Relaxed structures from a DFT study of an extra C atom in amorphous Ti47N33O20

They can include metastable forms, forms that only their symmetry keeps from distorting, and reference structures, such as a clean host or a free molecule. Many lattices were held, and may come from another functional. Learned potentials proposed many of the starting structures, and made any amorphous part.

A cell of the glass with one added C atom (1 C, 40 N, 24 O and 56 Ti atoms), relaxed in r2SCAN:
121
Lattice="10.8884 -0.0926 -0.0465 -0.0935 10.852 -0.0306 -0.0482 -0.0314 11.042" pbc="T T T"
O 5.909 10.322 -0.044
N 8.261 4.597 0.092
Ti 3.626 6.856 0.061
Ti 6.291 5.006 0.344
Ti 8.563 6.691 0.366
N 2.735 10.415 0.582
Ti 0.645 6.873 0.692
Ti 4.209 3.016 0.756
N 0.993 4.806 0.757
Ti 1.134 2.641 0.92
O 4.1 5.139 0.9
N 7.865 8.619 0.923
Ti 0.788 10.473 0.91
N 10.018 2.778 1.112
N 9.553 10.669 1.084
Ti 7.573 -0.052 1.3
Ti 8.012 3.013 1.346
Ti 4.576 10.031 1.327
O 4.763 1.27 1.38
O 4.559 8.023 1.62
N 6.04 3.539 1.778
N 9.937 6.72 1.993
O 2.221 6.939 2.028
Ti 10.316 4.63 2.133
Ti 2.413 4.876 2.091
O 6.815 6.289 2.08
N 2.776 2.984 2.218
Ti 3.039 0.936 2.405
N 1.048 1.009 2.433
O 0.576 8.992 2.447
Ti 9.403 8.971 2.379
Ti 9.956 1.144 2.592
Ti 6.373 8.246 2.67
N 7.907 1.407 2.809
C 6.005 10.338 2.813
Ti 5.918 1.764 2.907
N 8.596 4.408 3.28
Ti 3.392 8.01 3.341
N 3.079 9.877 3.351
Ti 6.08 4.77 3.544
Ti 8.475 6.449 3.488
N 0.993 4.908 3.623
Ti 0.58 7.184 3.602
Ti 1.296 2.621 3.777
N 7.951 8.423 3.942
Ti 1.048 10.258 3.893
O 4.295 1.407 4.013
N 9.78 10.38 3.956
N 4.129 4.967 4.179
Ti 7.624 10.47 4.167
N 10.313 2.472 4.253
Ti 8.255 2.713 4.262
N 5.023 8.016 4.396
Ti 4.746 10.333 4.416
N 6.31 3.07 4.609
Ti 10.213 4.572 4.724
O 6.962 6.017 4.755
N 9.913 6.606 4.936
N 2.278 7.232 4.932
Ti 4.352 3.117 5.029
Ti 2.413 5.124 5.06
Ti 9.565 8.692 5.215
O 2.343 2.997 5.438
Ti 10.209 0.842 5.455
Ti 6.654 7.795 5.541
N 6.279 10.091 5.731
N 1.027 10.406 5.924
N 8.405 1.65 6.037
Ti 4.099 7.076 6.074
Ti 2.118 1.221 6.345
O 3.93 0.406 6.413
Ti 1.51 8.467 6.439
Ti 6.706 2.746 6.632
N 10.447 4.484 6.605
Ti 10.099 6.397 6.844
N 4.746 3.132 6.953
O 3.021 5.428 6.966
Ti 7.652 0.018 7.057
O 0.126 1.644 7.235
Ti 9.432 3.041 7.242
N 5.674 6.304 7.203
N 10.202 8.538 7.157
N 3.41 8.401 7.301
Ti 4.918 9.788 7.278
N 7.722 4.013 7.598
N 0.963 6.93 7.615
Ti 10.549 10.357 7.769
Ti 4.607 4.835 7.998
O 8.574 6.644 7.962
N 6.555 1.464 8.171
Ti 4.512 1.6 8.202
O 2.453 1.763 8.235
Ti 8.455 8.573 8.179
Ti 7.021 5.68 8.411
N 6.568 9.371 8.383
Ti 1.992 5.793 8.712
O 1.322 9.711 8.674
O 3.962 10.6 8.941
N 8.916 10.693 8.874
Ti 0.763 2.47 8.957
Ti 3.011 8.893 9.138
N 9.611 2.82 9.212
O 1.007 4.33 9.162
Ti 0.245 8.046 9.152
Ti 7.55 3.101 9.519
N 5.932 4.321 9.544
O 3.708 5.626 9.481
Ti 7.1 0.257 9.622
O 4.192 2.209 10.047
N 1.959 7.313 10.149
O 4.516 8.138 10.112
Ti 2.726 0.842 10.181
O 10.134 6.31 10.232
O 6.821 6.64 10.254
Ti 6.486 8.546 10.273
N 0.792 1.108 10.468
Ti 10.211 4.287 10.517
Ti 9.18 9.421 10.537
Ti 9.66 1.334 10.64
N 7.588 1.645 10.971
O 0.053 8.77 10.998

A cell of the glass after its guest was taken out (40 N, 24 O and 56 Ti atoms), relaxed in r2SCAN:
120
Lattice="10.8884 -0.0926 -0.0465 -0.0935 10.852 -0.0306 -0.0482 -0.0314 11.042" pbc="T T T"
N 8.249 4.591 0.05
Ti 3.59 6.864 0.126
Ti 6.225 4.978 0.308
Ti 8.561 6.64 0.384
N 2.714 10.384 0.566
Ti 0.657 6.873 0.68
Ti 4.262 2.954 0.846
N 1.014 4.791 0.765
Ti 1.131 2.636 0.934
O 4.092 5.098 0.875
N 7.847 8.628 0.913
Ti 0.742 10.489 0.906
Ti 4.517 9.86 0.98
N 10.015 2.783 1.116
N 9.518 10.682 1.08
Ti 7.58 0.024 1.245
Ti 8.004 3.012 1.401
O 4.858 1.051 1.495
O 4.596 8.009 1.716
N 6.022 3.524 1.802
O 6.883 6.292 2.016
N 9.945 6.724 1.986
O 2.264 6.942 1.993
Ti 10.32 4.632 2.128
Ti 2.437 4.854 2.098
N 2.801 2.941 2.238
Ti 3.057 0.884 2.384
N 1.043 1.006 2.43
O 0.569 9.002 2.441
Ti 9.38 8.982 2.378
Ti 6.482 8.184 2.502
Ti 9.934 1.155 2.603
N 7.829 1.362 2.805
Ti 5.892 1.851 2.982
N 8.591 4.402 3.274
Ti 3.416 8.053 3.381
N 3.114 9.911 3.371
Ti 8.486 6.455 3.494
Ti 6.068 4.79 3.577
N 0.994 4.918 3.626
Ti 0.575 7.193 3.589
Ti 1.301 2.605 3.774
N 7.939 8.461 3.902
Ti 1.018 10.269 3.89
N 9.761 10.39 3.938
O 4.271 1.426 4.05
N 4.107 4.991 4.165
Ti 7.64 10.551 4.162
N 10.31 2.477 4.253
Ti 8.241 2.705 4.274
N 5.001 8.097 4.43
Ti 4.626 10.428 4.629
N 6.308 3.125 4.657
Ti 10.201 4.56 4.72
O 6.922 6.082 4.7
N 9.913 6.609 4.933
N 2.289 7.249 4.935
Ti 4.334 3.158 5.051
Ti 2.405 5.161 5.057
Ti 9.575 8.693 5.205
Ti 10.21 0.843 5.445
O 2.329 3.018 5.445
Ti 6.663 7.932 5.489
N 6.275 10.037 5.7
N 0.996 10.396 5.923
N 8.377 1.577 6.001
Ti 4.127 7.106 6.108
Ti 2.088 1.224 6.319
O 3.9 0.363 6.359
Ti 1.526 8.451 6.416
Ti 6.667 2.644 6.623
N 10.394 4.463 6.609
Ti 10.131 6.387 6.834
Ti 7.71 -0.082 6.996
N 4.72 3.138 6.985
O 3.053 5.455 6.96
N 10.242 8.523 7.15
O 0.132 1.644 7.231
Ti 9.396 3.005 7.239
N 5.702 6.325 7.203
N 3.44 8.44 7.326
Ti 4.984 9.889 7.399
N 7.665 3.896 7.647
N 0.989 6.921 7.614
Ti 10.578 10.343 7.75
N 6.329 1.111 7.929
O 8.605 6.578 7.949
Ti 4.627 4.867 8.005
O 2.455 1.745 8.232
Ti 8.498 8.51 8.172
Ti 4.482 1.705 8.288
Ti 7.022 5.681 8.406
N 6.612 9.255 8.363
Ti 2.038 5.819 8.719
O 1.326 9.799 8.758
N 8.924 10.668 8.832
Ti 0.76 2.484 8.957
O 3.952 10.634 8.963
Ti 0.286 8.064 9.145
N 9.655 2.848 9.213
O 1.083 4.332 9.166
Ti 2.982 8.9 9.151
Ti 7.144 0.265 9.548
N 5.912 4.277 9.538
O 3.786 5.777 9.468
Ti 7.66 3.217 9.626
Ti 2.666 0.813 10.143
O 4.155 2.184 10.131
N 1.956 7.324 10.147
O 10.135 6.313 10.231
O 6.767 6.617 10.242
Ti 6.521 8.528 10.255
O 4.454 8.364 10.357
N 0.767 1.128 10.475
Ti 10.264 4.307 10.515
Ti 9.169 9.408 10.535
Ti 9.667 1.35 10.639
N 7.577 1.672 10.93
O 5.943 10.334 10.929
O 0.038 8.773 10.997

A cell of the glass after its guest was taken out (40 N, 24 O and 56 Ti atoms), relaxed in r2SCAN:
120
Lattice="10.8884 -0.0926 -0.0465 -0.0935 10.852 -0.0306 -0.0482 -0.0314 11.042" pbc="T T T"
N 8.217 4.564 -0.02
O 5.848 10.254 -0.037
Ti 3.602 6.846 0.096
Ti 6.208 4.925 0.244
N 2.698 10.132 0.15
Ti 8.528 6.611 0.366
N 0.995 4.787 0.736
Ti 0.629 6.888 0.664
O 4.078 5.051 0.828
Ti 0.778 10.495 0.791
Ti 1.138 2.61 0.929
Ti 4.203 2.985 0.905
N 7.817 8.603 0.95
N 9.529 10.657 1.033
N 10.018 2.756 1.071
Ti 7.544 -0.026 1.235
Ti 4.265 9.987 1.223
Ti 8.007 2.99 1.345
O 4.691 8.013 1.404
O 4.701 1.116 1.474
N 6.027 3.505 1.758
O 6.82 6.251 2.049
N 9.921 6.708 1.964
O 2.277 6.942 1.95
Ti 10.326 4.611 2.106
Ti 2.399 4.884 2.069
N 2.782 2.995 2.298
Ti 9.409 8.958 2.336
N 1.067 0.962 2.377
O 0.577 8.953 2.397
Ti 6.475 8.165 2.506
Ti 3.055 0.981 2.647
Ti 9.941 1.133 2.561
N 7.854 1.363 2.78
O 5.999 10.183 2.751
Ti 5.926 1.868 2.913
N 3.145 9.849 3.141
N 8.607 4.379 3.239
Ti 3.413 7.967 3.299
Ti 6.054 4.805 3.549
Ti 8.49 6.423 3.471
N 0.984 4.931 3.606
Ti 0.56 7.169 3.579
Ti 1.29 2.641 3.779
Ti 1.012 10.232 3.836
N 7.952 8.404 3.877
N 9.764 10.365 3.893
O 4.418 1.341 4.077
N 4.113 5 4.13
Ti 7.643 10.436 4.082
N 10.299 2.451 4.228
Ti 8.249 2.682 4.244
N 5.02 8.034 4.353
Ti 4.717 10.233 4.537
N 6.309 3.102 4.591
Ti 10.204 4.545 4.705
O 6.956 6.013 4.721
N 9.911 6.59 4.913
N 2.282 7.312 4.909
Ti 4.325 3.142 4.999
Ti 2.408 5.16 5.033
Ti 9.554 8.677 5.185
Ti 10.2 0.814 5.421
O 2.313 3.047 5.441
Ti 6.639 7.812 5.498
N 6.308 10.043 5.676
N 0.947 10.375 5.855
N 8.383 1.608 6.012
Ti 4.089 7.141 6.093
O 3.814 0.129 6.194
Ti 2.125 1.165 6.225
Ti 1.534 8.506 6.503
Ti 6.671 2.677 6.584
N 10.405 4.458 6.594
Ti 10.111 6.38 6.814
N 4.713 3.149 6.921
O 3.039 5.487 6.921
Ti 7.691 -0.048 6.986
N 5.705 6.345 7.143
N 10.151 8.506 7.139
O 0.129 1.609 7.208
Ti 9.407 3.001 7.227
Ti 4.926 9.868 7.313
N 3.45 8.39 7.404
N 7.682 3.907 7.619
N 0.964 6.919 7.596
Ti 10.492 10.333 7.731
N 6.337 1.16 7.924
Ti 4.615 4.901 7.934
O 8.577 6.557 7.933
O 2.509 1.736 8.18
Ti 8.413 8.484 8.154
Ti 4.561 1.862 8.366
Ti 6.992 5.666 8.402
N 6.515 9.235 8.428
O 1.282 9.663 8.559
Ti 2.054 5.862 8.709
N 8.841 10.631 8.814
Ti 0.783 2.491 8.89
O 3.993 10.685 8.886
O 1.122 4.338 9.139
Ti 0.235 8.015 9.141
N 9.66 2.824 9.185
Ti 2.941 9.021 9.221
O 3.836 5.838 9.419
N 5.863 4.187 9.462
Ti 7.024 0.218 9.58
Ti 7.636 3.167 9.574
Ti 2.695 0.866 10.079
N 1.964 7.343 10.136
O 4.118 2.237 10.183
O 10.123 6.298 10.203
O 6.653 6.59 10.253
Ti 6.446 8.515 10.292
N 0.773 1.12 10.409
Ti 10.254 4.289 10.488
Ti 9.089 9.372 10.51
Ti 9.666 1.313 10.592
N 7.564 1.622 10.909
O -0.007 8.773 10.959

A cell of the glass with one added C atom (1 C, 40 N, 24 O and 56 Ti atoms), relaxed in r2SCAN:
121
Lattice="10.8884 -0.0926 -0.0465 -0.0935 10.852 -0.0306 -0.0482 -0.0314 11.042" pbc="T T T"
O -0.002 8.7 0.001
N 8.271 4.633 0.27
Ti 6.207 4.979 0.309
Ti 8.586 6.592 0.367
N 2.812 10.233 0.479
Ti 0.652 6.695 0.646
Ti 3.505 6.974 0.642
Ti 4.31 2.871 0.661
N 0.941 4.713 0.676
N 7.928 8.594 0.679
Ti 1.18 2.587 0.827
O 4.03 5.186 0.784
Ti 0.847 10.47 0.8
N 9.599 10.699 0.86
Ti 7.595 -0.052 1.031
N 9.984 2.697 0.957
Ti 7.862 2.872 1.026
Ti 4.67 9.812 1.102
O 4.911 1.086 1.438
N 5.998 3.546 1.831
O 6.906 6.248 1.893
N 9.988 6.654 1.954
N 2.84 2.912 2.101
Ti 2.394 4.779 2.063
O 2.216 6.91 2.093
O 4.654 7.93 2.088
Ti 9.6 8.99 2.129
Ti 10.275 4.415 2.165
Ti 6.724 8.152 2.185
Ti 3.117 0.849 2.315
N 1.087 0.959 2.317
Ti 9.93 1.135 2.439
O 0.708 8.976 2.403
O 6.125 10.042 2.483
N 7.847 1.393 2.579
Ti 5.949 1.918 3.018
Ti 8.58 6.457 3.434
N 3.203 9.964 3.418
N 8.58 4.504 3.481
Ti 6.045 4.861 3.458
Ti 0.639 7.179 3.513
N 8.155 8.428 3.462
Ti 1.332 2.575 3.636
N 0.969 4.9 3.555
Ti 3.539 8.153 3.749
Ti 7.661 10.383 3.816
C 9.81 10.425 3.844
Ti 1.042 10.274 3.876
O 4.194 1.524 3.956
N 10.308 2.542 3.976
N 4.078 5.072 4.006
Ti 8.246 2.697 4.172
N 6.313 3.287 4.589
O 6.825 6.332 4.573
Ti 10.233 4.548 4.721
Ti 4.654 10.559 4.768
Ti 4.315 3.21 4.891
Ti 2.381 5.152 4.925
N 9.979 6.656 4.873
N 6.475 0.558 4.983
N 2.239 7.243 5.001
Ti 9.494 8.747 5.076
O 2.292 3.028 5.306
N 4.831 8.55 5.325
Ti 10.28 0.996 5.365
N 7.761 9.167 5.917
N 1.067 10.429 5.905
N 8.559 1.949 6.048
Ti 6.576 7.435 6.084
Ti 2.042 1.303 6.29
Ti 3.941 6.905 6.273
O 3.942 0.187 6.438
Ti 6.618 2.69 6.505
Ti 7.729 0.192 6.576
N 10.209 4.518 6.611
Ti 1.337 8.428 6.576
N 4.584 2.922 6.776
O 2.876 5.278 6.8
Ti 9.911 6.43 6.792
N 5.49 5.941 7.091
N 10.229 8.521 7.071
O 0.213 1.665 7.177
Ti 9.398 3.079 7.423
O 8.091 6.772 7.446
Ti 4.596 9.366 7.363
N 0.746 6.706 7.707
Ti 10.7 10.431 7.704
N 3.275 7.886 7.791
N 6.464 1.187 7.898
Ti 4.368 4.473 7.89
Ti 8.383 8.747 7.858
Ti 4.483 1.38 8.036
N 7.59 3.745 7.975
O 2.503 1.58 8.231
N 6.323 8.97 8.226
Ti 6.848 5.488 8.38
Ti 2.263 6.162 8.543
O 1.277 9.444 8.574
N 8.95 10.698 8.652
O 3.896 10.444 8.91
O 2.447 4.304 9.023
Ti 1.26 2.783 9.124
N 10.189 2.975 9.19
Ti 0.138 7.91 9.191
Ti 7.152 0.055 9.327
Ti 6.472 2.774 9.426
N 5.467 4.512 9.531
Ti 2.932 8.83 9.506
O 4.57 1.987 9.96
O 6.922 6.544 10.101
Ti 6.444 8.401 10.139
Ti 2.865 0.795 10.16
O 10.069 6.191 10.153
N 2.005 7.174 10.285
N 0.893 1.037 10.363
Ti 9.719 1.305 10.387
Ti 9.17 9.418 10.357
N 7.593 1.547 10.643
Ti 10.052 4.235 10.601
O 4.501 8.162 10.582
O 5.918 10.254 10.776

A cell of the glass after its guest was taken out (40 N, 24 O and 56 Ti atoms), relaxed in r2SCAN:
120
Lattice="10.8884 -0.0926 -0.0465 -0.0935 10.852 -0.0306 -0.0482 -0.0314 11.042" pbc="T T T"
N 8.195 4.591 0.134
O 0.009 8.727 0.246
Ti 6.19 4.987 0.279
Ti 8.548 6.566 0.358
N 2.805 10.229 0.418
Ti 4.334 2.862 0.635
Ti 0.82 10.602 0.612
N 0.96 4.699 0.725
Ti 0.669 6.649 0.71
Ti 3.489 7.009 0.694
N 7.915 8.584 0.651
Ti 1.21 2.612 0.818
O 4.035 5.222 0.8
N 9.589 10.717 0.818
N 9.971 2.707 0.942
Ti 7.599 -0.053 1.008
Ti 7.844 2.869 0.999
Ti 4.696 9.795 1.067
O 4.946 1.084 1.384
N 6.004 3.553 1.819
O 6.942 6.238 1.859
N 9.973 6.599 1.98
Ti 9.593 8.937 1.951
N 2.853 2.906 2.075
Ti 2.444 4.786 2.114
O 4.672 7.927 2.117
Ti 3.115 0.839 2.204
Ti 10.288 4.372 2.233
O 2.171 7.017 2.164
Ti 6.759 8.141 2.206
N 1.077 0.933 2.275
Ti 9.934 1.239 2.328
O 6.136 10.033 2.473
N 7.862 1.375 2.556
Ti 5.956 1.89 2.989
N 8.327 8.52 3.416
O 0.162 8.865 3.377
N 3.12 9.93 3.384
N 8.566 4.509 3.52
Ti 6.073 4.855 3.452
Ti 8.587 6.474 3.455
Ti 1.355 2.562 3.642
N 1.002 4.797 3.603
Ti 0.645 6.913 3.624
Ti 3.488 8.101 3.744
Ti 7.676 10.392 3.778
O 4.2 1.491 3.887
N 10.303 2.535 3.935
Ti 1.19 10.423 3.858
N 4.086 5.063 3.993
Ti 8.26 2.663 4.149
O 6.798 6.458 4.497
N 6.327 3.254 4.553
Ti 4.621 10.527 4.717
Ti 4.329 3.179 4.842
Ti 10.225 4.56 4.76
N 6.459 0.502 4.947
N 9.959 6.688 4.916
Ti 2.409 5.074 4.982
N 2.202 7.221 5.051
Ti 9.717 8.875 5.118
O 2.307 2.967 5.34
N 4.798 8.544 5.326
Ti 10.284 1.044 5.352
N 7.871 9.161 5.849
N 0.775 10.322 5.801
N 8.558 1.982 6.045
Ti 6.558 7.471 6.087
Ti 1.997 1.231 6.22
Ti 3.92 6.909 6.285
O 3.902 0.166 6.394
Ti 7.745 0.194 6.478
Ti 6.641 2.729 6.497
N 4.618 2.939 6.734
N 10.259 4.534 6.654
O 2.861 5.281 6.849
Ti 9.929 6.454 6.823
Ti 1.378 8.401 6.771
N 5.498 5.941 7.054
N 10.252 8.498 7.141
O 0.219 1.652 7.172
Ti 4.581 9.357 7.335
Ti 9.403 3.108 7.427
O 8.1 6.786 7.443
Ti 10.687 10.422 7.72
N 0.754 6.712 7.809
N 3.283 7.885 7.84
Ti 8.386 8.76 7.811
N 6.48 1.203 7.853
N 7.593 3.776 7.949
Ti 4.372 4.47 7.857
Ti 4.49 1.38 7.962
O 2.522 1.592 8.181
N 6.322 8.941 8.16
Ti 6.843 5.505 8.364
Ti 2.292 6.166 8.614
O 1.286 9.474 8.632
N 8.954 10.696 8.664
O 3.923 10.453 8.881
Ti 1.249 2.782 9.05
O 2.429 4.301 9.056
N 10.178 2.999 9.191
Ti 7.146 0.065 9.276
Ti 0.173 7.893 9.328
Ti 6.476 2.792 9.408
N 5.444 4.532 9.5
Ti 2.94 8.868 9.571
O 4.592 2.003 9.905
Ti 2.911 0.839 10.1
O 6.906 6.553 10.081
Ti 6.443 8.402 10.096
O 10.089 6.198 10.208
N 0.912 1.123 10.302
Ti 9.693 1.302 10.339
N 1.987 7.206 10.346
Ti 9.165 9.409 10.337
N 7.583 1.546 10.612
Ti 10.037 4.236 10.626
O 4.52 8.154 10.603
O 5.934 10.251 10.732

A cell of the glass after its guest was taken out (40 N, 24 O and 56 Ti atoms), relaxed in r2SCAN:
120
Lattice="10.8884 -0.0926 -0.0465 -0.0935 10.852 -0.0306 -0.0482 -0.0314 11.042" pbc="T T T"
N 8.329 4.661 0.42
Ti 6.203 4.982 0.377
Ti 8.604 6.582 0.459
N 2.798 10.22 0.49
Ti 4.258 2.884 0.636
Ti 3.49 6.988 0.641
N 0.922 4.73 0.69
Ti 0.645 6.727 0.665
O 4.012 5.206 0.817
N 7.963 8.585 0.802
Ti 0.834 10.456 0.819
Ti 1.175 2.587 0.858
N 9.595 10.69 0.893
Ti 7.589 -0.046 1.047
N 9.99 2.699 0.971
Ti 7.861 2.872 1.043
Ti 4.679 9.803 1.061
O 4.866 1.094 1.406
N 5.979 3.551 1.84
O 6.851 6.252 1.993
N 9.961 6.69 2.019
N 2.823 2.919 2.122
Ti 10.207 4.469 2.135
Ti 2.362 4.783 2.078
O 2.193 6.928 2.123
O 4.591 7.956 2.095
Ti 9.515 8.979 2.218
Ti 3.103 0.854 2.335
N 1.069 0.956 2.333
Ti 6.635 8.159 2.289
Ti 9.929 1.178 2.417
O 0.635 8.992 2.389
O 6.079 10.082 2.472
N 7.834 1.422 2.585
Ti 5.914 1.943 2.96
N 3.109 9.954 3.431
N 8.567 4.512 3.523
Ti 8.511 6.497 3.538
Ti 0.599 7.211 3.548
N 0.935 4.881 3.566
Ti 6.049 4.859 3.55
Ti 1.301 2.566 3.66
Ti 3.426 8.123 3.721
N 8.038 8.482 3.692
Ti 7.688 10.466 3.746
N 9.809 10.441 3.806
O 4.219 1.502 3.949
Ti 1.04 10.26 3.863
N 10.281 2.498 4.043
N 4.083 5.044 4.083
Ti 8.229 2.697 4.191
N 6.302 3.206 4.618
Ti 10.205 4.543 4.724
O 6.824 6.266 4.678
Ti 4.61 10.487 4.712
Ti 4.318 3.166 4.942
Ti 2.357 5.097 4.95
N 9.963 6.658 4.901
N 6.465 0.342 4.989
N 2.189 7.179 5.027
Ti 9.513 8.801 5.097
N 4.775 8.476 5.228
O 2.288 2.975 5.331
Ti 10.173 0.929 5.36
N 0.952 10.364 5.879
N 8.487 1.878 6.091
Ti 3.941 6.855 6.241
Ti 6.484 7.449 6.198
Ti 1.954 1.238 6.279
O 3.84 0.182 6.37
Ti 7.551 0.064 6.59
Ti 6.665 2.689 6.581
N 10.166 4.493 6.611
Ti 1.316 8.36 6.575
N 4.625 2.928 6.83
O 2.884 5.231 6.819
Ti 9.875 6.419 6.807
O 0.135 1.6 7.142
N 10.153 8.489 7.087
N 5.48 5.941 7.185
Ti 4.556 9.37 7.226
Ti 9.416 3.021 7.428
O 8.086 6.742 7.548
N 6.46 9.176 7.6
N 0.725 6.675 7.704
N 3.258 7.862 7.747
Ti 10.646 10.37 7.676
N 6.452 1.214 7.969
Ti 4.457 1.305 8.006
N 7.614 3.735 8.046
Ti 4.36 4.455 7.953
Ti 8.381 8.688 7.958
O 2.479 1.572 8.211
Ti 6.853 5.477 8.447
Ti 2.258 6.151 8.536
O 1.255 9.427 8.543
N 8.981 10.675 8.737
O 3.907 10.405 8.869
O 2.501 4.306 9.07
Ti 1.307 2.783 9.197
N 10.243 2.972 9.194
Ti 0.153 7.885 9.196
Ti 7.189 0.065 9.356
Ti 6.456 2.746 9.457
Ti 2.934 8.793 9.459
N 5.473 4.489 9.608
O 4.543 1.98 9.938
Ti 2.872 0.761 10.156
O 10.036 6.219 10.191
O 6.943 6.53 10.161
N 1.999 7.162 10.278
N 0.909 1.041 10.394
Ti 9.75 1.311 10.41
Ti 9.188 9.411 10.398
Ti 6.511 8.375 10.452
N 7.612 1.552 10.648
Ti 10.057 4.251 10.6
O 4.496 8.185 10.555
O 5.92 10.259 10.742
O -0.009 8.682 11.008

A cell of the glass after its guest was taken out (40 N, 24 O and 56 Ti atoms), relaxed in r2SCAN:
120
Lattice="10.8884 -0.0926 -0.0465 -0.0935 10.852 -0.0306 -0.0482 -0.0314 11.042" pbc="T T T"
N 8.191 4.646 0.076
Ti 6.218 5.022 0.306
Ti 8.557 6.636 0.308
O 0.028 8.75 0.267
N 2.781 10.245 0.387
Ti 4.246 2.959 0.526
Ti 0.815 10.621 0.615
N 0.953 4.731 0.747
Ti 3.461 7.027 0.695
N 7.938 8.616 0.666
Ti 1.211 2.633 0.828
O 3.996 5.243 0.798
Ti 0.654 6.686 0.752
N 9.596 10.755 0.816
Ti 7.591 -0.001 0.928
N 9.978 2.753 0.926
Ti 7.888 2.918 0.979
Ti 4.686 9.832 1.012
O 4.855 1.151 1.3
N 5.996 3.612 1.747
O 6.917 6.287 1.853
N 9.934 6.633 1.994
Ti 9.511 8.926 1.992
N 2.856 2.924 2.103
Ti 2.423 4.801 2.141
O 4.61 7.967 2.083
Ti 3.11 0.853 2.224
Ti 10.289 4.406 2.244
O 2.153 7.026 2.196
Ti 6.615 8.186 2.174
N 1.068 0.945 2.277
Ti 9.945 1.283 2.309
O 6.125 10.144 2.325
N 7.816 1.452 2.502
Ti 5.894 2.008 2.805
N 3.075 9.919 3.338
O 0.12 8.852 3.43
N 8.528 4.541 3.497
Ti 6.095 4.876 3.479
Ti 8.562 6.486 3.474
N 8.216 8.6 3.536
N 0.995 4.804 3.638
Ti 7.745 10.557 3.578
Ti 1.342 2.565 3.664
Ti 0.615 6.913 3.666
Ti 3.433 8.073 3.727
Ti 1.145 10.419 3.85
O 4.313 1.452 3.877
N 10.288 2.562 3.924
N 4.099 5.059 4.045
Ti 8.246 2.696 4.124
N 6.327 3.182 4.536
O 6.738 6.462 4.49
Ti 4.505 10.484 4.689
Ti 4.343 3.16 4.845
Ti 10.203 4.548 4.765
Ti 2.414 5.089 5.017
N 9.906 6.673 4.952
Ti 6.669 8.322 4.961
N 6.394 10.678 4.966
N 2.195 7.193 5.104
Ti 9.764 8.894 5.236
Ti 10.209 1.005 5.318
O 2.332 2.944 5.338
N 4.683 8.492 5.349
N 0.755 10.281 5.812
N 8.47 1.903 5.991
N 8.024 8.967 6.143
Ti 1.945 1.192 6.211
Ti 4.077 6.813 6.329
O 3.869 0.127 6.39
Ti 7.778 0.041 6.492
Ti 6.675 2.757 6.533
N 10.299 4.473 6.649
N 4.638 2.895 6.729
Ti 1.429 8.342 6.766
O 2.917 5.255 6.875
Ti 9.967 6.392 6.876
O 0.159 1.611 7.131
N 5.466 5.766 7.225
N 10.291 8.441 7.24
Ti 9.439 3.025 7.392
Ti 4.655 9.312 7.372
Ti 10.695 10.373 7.73
N 6.487 1.199 7.834
O 8.313 6.606 7.805
N 0.803 6.677 7.828
N 3.346 7.841 7.842
Ti 4.481 1.315 7.922
N 7.63 3.743 7.973
Ti 4.331 4.335 7.977
Ti 8.362 8.553 7.996
O 2.509 1.619 8.156
N 6.351 9.07 8.285
Ti 6.848 5.479 8.444
Ti 2.348 6.184 8.627
O 1.331 9.476 8.623
N 8.952 10.65 8.631
O 3.907 10.443 8.861
Ti 1.284 2.811 9.095
O 2.515 4.314 9.102
N 10.217 3.024 9.181
Ti 7.17 0.054 9.255
Ti 0.187 7.905 9.33
Ti 6.52 2.744 9.382
N 5.468 4.436 9.578
Ti 2.961 8.865 9.558
O 4.575 2 9.851
Ti 2.909 0.848 10.079
O 6.81 6.579 10.138
O 10.133 6.232 10.233
Ti 6.468 8.45 10.216
N 0.918 1.139 10.304
Ti 9.711 1.353 10.338
N 1.987 7.211 10.355
Ti 9.205 9.437 10.353
N 7.612 1.579 10.585
Ti 10.039 4.268 10.618
O 4.497 8.172 10.589
O 5.905 10.328 10.7
